Computed values

With r²SCAN, we obtain for Hf3O8V (space group C222) (remark: doubtful) a density of states within about 0.4 eV of the Fermi level of 0.280 states/eV per atom and a spin polarisation near the Fermi level of 100 %.